Calculated properties

FrMgAuS2 (Cmme)
functional: r²SCAN+rVV10
formation energy from the elements: -1.2 eV atom⁻¹

Tl2Ca(CO3)2 (R-3m)
functional: r²SCAN+rVV10
electron eff. mass (ab plane): 1.6 m_e
c-axis electron effective mass: 0.94 m_e